DFT results

Q: What does HSE06 on r2SCAN+rVV10 geometries give for an AbA-BcB-stacked parallel H-WTe2 bilayer (site letters run upward through the stack, cations lowercase and anions uppercase) (remark: not checked against measurements)?
A: The calculated band gap is 1.4 eV.

Task: estimate the ωB97M-V//ωB97X-D3(BJ) result for the insertion reaction CrO2Cl2 + SiCl2 → CrO2(SiCl3)Cl in the gas phase (remark: this method missed its lab check on transition metals' reaction enthalpies; a species has a lower, rearranged form).
Answer: ΔH_rxn at 298 K -193.2 kJ mol⁻¹, reaction Gibbs free energy (T = 100 °C, p = 1 bar) -131.7 kJ mol⁻¹, reaction Gibbs free energy (T = 200 °C, p = 1 bar) -114.1 kJ mol⁻¹, reaction Gibbs free energy (T = 300 °C, p = 1 bar) -96.5 kJ mol⁻¹ and reaction Gibbs free energy (T = 400 °C, p = 1 bar) -78.9 kJ mol⁻¹

Q: What does r²SCAN give for an O atom (bonded to 2 In, 1 Ga and 1 Zn; 3.20 Å from the defect) at an O vacancy (charge +2; the missing O was bonded to 1 In and 3 Zn; nearest metals Zn at 2.2 Å, In at 2.3 Å, Zn at 2.3 Å, Zn at 2.9 Å and Zn at 3.7 Å) in amorphous indium gallium zinc oxide with an atomic ratio of In:Ga:Zn = 5:1:6 (remark: not checked against measurements; a learned potential made the glass; includes a lasting rearrangement of the glass; without the cell's charged background, about 0.2 eV higher per unit of positive charge; with the core hole its sign may differ)?
A: The initial-state O 1s core-level binding energy shift relative to the O average in the defect-free film is 0.90 eV and the defect-induced initial-state shift in the O 1s binding energy of the same atom is 0.39 eV.

Task: estimate the PBE0-D3(BJ)//ωB97X-D3(BJ) result for the gas-phase dissociative ionization e⁻ + Me2S2 → SMe⁺ (rearranged) + SMe + 2 e⁻ (parent molecule: dimethyl disulfide) (remark: not checked against measurements).
Answer: minimum energy thermochemically required for the reaction at 0 K 10.71 eV

Task: estimate the r2SCAN with semicore states result for an O atom (bonded to 3 Ga at 1.85 to 2.02 Å) in amorphous Ga-Zn oxide (Ga:Zn = 5:1) (defect-free, quenched sample 8) (remark: such values missed their lab check; a learned potential made the glass).
Answer: oxygen-17 quadrupolar coupling C_Q 4.62 MHz

Q: What does RPBE give for substitutional C on the Si sublattice at the Σ5 (310)/[001] STGB in fluorite NiSi2 (solute coverage of one atom per 0.92 nm²) (remark: not checked against measurements)?
A: The segregation energy from its most stable form, off the lattice sites beside an empty Si site, in bulk NiSi2 (negative if bound) (most stable site) is -1.89 eV.

Task: estimate the GGA-PBEsol result for Ta60N15O25 as a non-crystalline solid (formed by rapid cooling of the melt) (remark: a learned potential made the glass).
Answer: density of states at the Fermi level 0.44 states/(eV atom)

Q: What does BEEF-vdW + harmonic transition-state theory on rescaled rev-vdW-DF2 geometries and vibrations give for O diffusion toward the bulk at the Cu(100) surface (5.1 at./nm² of adsorbed O (3 per simulation cell), surface-to-subsurface migration of the weakest-bound atom between its most stable sites, final depth up to 2.15 Å, others as surface spectators) (remark: not checked against measurements)?
A: The decimal logarithm of the rate constant k in reciprocal seconds at 200 °C is -2.7, the decimal logarithm of the rate constant k in reciprocal seconds at 300 °C is 0.1 and the decimal logarithm of the rate constant k in reciprocal seconds at 400 °C is 2.0.